Simulation summary

Within PBEsol on HSE06 geometries, the Ge_Zr–Ge_Zr center in monoclinic ZrO2 (charge -1, spin 1/2, about C1 symmetry, nucleus: Zr with 7 O at 2.05 to 2.27 Å, 3.64 Å from the atom with the most spin) (remark: this charge is never the stable one; the isotropic part lacks core polarization) is found to have a ⁹¹Zr dipolar hyperfine term T (A∥ = a_iso + 2T) of -1.31 MHz.